Calculated properties

According to DD-PBE0 on HSE06 geometries, Cl_{O}-Ca_{Ga} in monoclinic Ga2O3 (charge +2, spin 1, on the Ga site with 4 O at a mean 1.84 Å and the O site with 3 Ga at a mean 1.91 Å, about C1 symmetry, nucleus: O with 3 Ga at 1.89 to 2.04 Å, 5.38 Å from the atom with the most spin) has an isotropic ¹⁷O hyperfine coupling a of -27.1 MHz, an axial ¹⁷O hyperfine coupling b (A∥ = a + 2b) of -44.8 MHz, a quadrupole coupling eQVzz/h of ¹⁷O of -6.30 MHz and a net spin on the atom (in its Voronoi cell) of 0.553 electrons.
At the r²SCAN on HSE06 geometries level, Pb on Si's site in α-quartz SiO2 (space group P3221) (charge -1, spin 1/2, about C1 symmetry, nucleus: O with 2 Si at 1.59 to 1.60 Å, 4.52 Å from the atom with the most spin) (remark: in a test radical the isotropic part was over 25% off the all-electron value) shows an isotropic ¹⁷O hyperfine coupling a of -10.1 MHz and an axial ¹⁷O hyperfine coupling b (A∥ = a + 2b) of -1.77 MHz.
At the DD-PBE0 on HSE06 geometries level, Ir on Ti's site in rutile TiO2 (space group P42/mnm) (charge +2, spin 3/2, about D2h symmetry, nucleus: O with 1 Ir at 1.90 Å and 2 Ti at 2.06 Å, 1.9 Å from the atom with the most spin, mean of 4 alike) shows an isotropic ¹⁷O hyperfine coupling a of -4.86 MHz, an axial ¹⁷O hyperfine coupling b (A∥ = a + 2b) of 7.39 MHz, a quadrupole coupling eQVzz/h of ¹⁷O of -3.72 MHz and a net spin on the atom (in its Voronoi cell) of 0.261 electrons.
According to r²SCAN on HSE06 geometries, the Os_{Zr} defect in m-ZrO2 (charge +1, spin 3/2, about C1 symmetry, nucleus: O with 1 Os at 1.94 Å and 2 Zr at 2.12 to 2.13 Å, 1.94 Å from the atom with the most spin) (remark: in a test radical the isotropic part was over 25% off the all-electron value) has an isotropic ¹⁷O hyperfine coupling a of -5.92 MHz and an axial ¹⁷O hyperfine coupling b (A∥ = a + 2b) of -3.55 MHz.
According to HSE06 hybrid DFT, interstitial Ni in α-Al2O3 (space group R-3c) (charge -1, spin 1/2, about C1 symmetry, nucleus: O with 3 Al at 1.81 to 1.94 Å and 1 Ni at 1.98 Å, 1.98 Å from the atom with the most spin) (remark: this charge is never the stable one) has an isotropic ¹⁷O hyperfine coupling a of -112 MHz, an axial ¹⁷O hyperfine coupling b (A∥ = a + 2b) of -10.5 MHz, a quadrupole coupling eQVzz/h of ¹⁷O of 2.08 MHz, a field-gradient asymmetry η of 0.41, a net spin on the atom (in its Voronoi cell) of 0.069 electrons and a net s spin on the atom (in its PAW sphere) of 0.012 electrons.
According to HSE06 hybrid DFT, Ti_{Hf}-La_{Hf} in HfZrO4 (space group No. 7) (polar orthorhombic phase, Hf and Zr in alternate (001) planes, charge 0, spin 1/2, about C1 symmetry, nucleus: O with 1 Hf at 2.13 Å, 1 Ti at 2.16 Å, 1 O at 2.23 Å and 1 Zr at 2.26 Å, with the most spin) (remark: a lower, rearranged state exists) has an isotropic ¹⁷O hyperfine coupling a of -62.8 MHz, an axial ¹⁷O hyperfine coupling b (A∥ = a + 2b) of -97.7 MHz, a quadrupole coupling eQVzz/h of ¹⁷O of -9.52 MHz, a field-gradient asymmetry η of 0.05, a net spin on the atom (in its Voronoi cell) of 0.622 electrons and a net s spin on the atom (in its PAW sphere) of 0.012 electrons.
At the PBEsol on HSE06 geometries level, N_{O}-Ca_{Hf} in monoclinic HfO2 (charge -2, spin 1/2, on the O site with 4 Hf at a mean 2.20 Å, about C1 symmetry, nucleus: O with 2 Hf at 1.96 to 2.04 Å and 1 Ca at 2.21 Å, 2.69 Å from the atom with the most spin) shows an isotropic ¹⁷O hyperfine coupling a of -9.12 MHz, an axial ¹⁷O hyperfine coupling b (A∥ = a + 2b) of -6.07 MHz, a quadrupole coupling eQVzz/h of ¹⁷O of -0.98 MHz and a net spin on the atom (in its Voronoi cell) of 0.037 electrons.
At the PBEsol on HSE06 geometries level, La on Hf's site next to a vacancy of O in HfSiO4 (space group I41/amd) (charge 0, spin 1/2, about Cs symmetry, nucleus: O with 1 Si at 1.62 Å and 2 Hf at 2.13 to 2.29 Å, 1.62 Å from the atom with the most spin, mean of 2 alike) (remark: this charge is never the stable one) shows an isotropic ¹⁷O hyperfine coupling a of -29.1 MHz, an axial ¹⁷O hyperfine coupling b (A∥ = a + 2b) of -9.81 MHz, a quadrupole coupling eQVzz/h of ¹⁷O of -2.79 MHz and a net spin on the atom (in its Voronoi cell) of 0.061 electrons.
At the r²SCAN on HSE06 geometries level, Li on Mg's site next to Sc on Mg's site in MgO (space group Fm-3m) (charge +1, spin 1/2, about Cs symmetry, nucleus: O with 5 Mg at 2.06 to 2.11 Å and 1 Li at 2.07 Å, 2.99 Å from the atom with the most spin, mean of 2 alike) (remark: HSE06, which gave the structure, may spread the hole too far; in a test radical the isotropic part was over 25% off the all-electron value) shows an isotropic ¹⁷O hyperfine coupling a of -7.53 MHz and an axial ¹⁷O hyperfine coupling b (A∥ = a + 2b) of -10.8 MHz.
According to DD-PBE0 on HSE06 geometries, Hf on Y's site next to interstitial H in cubic Y2O3 (space group Ia-3) (charge +1, spin 1/2, on the Y site with 6 O at a mean 2.28 Å, about C1 symmetry, nucleus: O with 4 Y at 2.24 to 2.33 Å and 1 H at 2.52 Å, 2.52 Å from the atom with the most spin) (remark: this charge is never the stable one) has an isotropic ¹⁷O hyperfine coupling a of -13.3 MHz, an axial ¹⁷O hyperfine coupling b (A∥ = a + 2b) of -8.69 MHz, a quadrupole coupling eQVzz/h of ¹⁷O of -1.07 MHz and a net spin on the atom (in its Voronoi cell) of 0.049 electrons.
According to DD-PBE0 on HSE06 geometries, the Cu_{Ge} defect in argutite (GeO2) (charge -2, spin 1/2, about C2h symmetry, nucleus: O with 2 Ge at 1.79 Å and 1 Cu at 2.05 Å, 2.05 Å from the atom with the most spin, mean of 2 alike) has an isotropic ¹⁷O hyperfine coupling a of -2.32 MHz, an axial ¹⁷O hyperfine coupling b (A∥ = a + 2b) of -1.72 MHz, a quadrupole coupling eQVzz/h of ¹⁷O of 6.96 MHz and a net spin on the atom (in its Voronoi cell) of 0.002 electrons.
At the DD-PBE0 on HSE06 geometries level, Mg_{Ti}-F_{O} in tetragonal SrTiO3 (charge 0, spin 1/2, on the O site with 4 Sr and 2 Ti at a mean 2.49 Å, about C1 symmetry, nucleus: O with 2 Ti at 1.92 to 2.07 Å and 2 Sr at 2.62 to 2.72 Å, 2.57 Å from the atom with the most spin) (remark: this charge is never the stable one; some of the distortion may be the host's own) shows an isotropic ¹⁷O hyperfine coupling a of -16.4 MHz, an axial ¹⁷O hyperfine coupling b (A∥ = a + 2b) of -26.0 MHz, a quadrupole coupling eQVzz/h of ¹⁷O of -2.85 MHz and a net spin on the atom (in its Voronoi cell) of 0.159 electrons.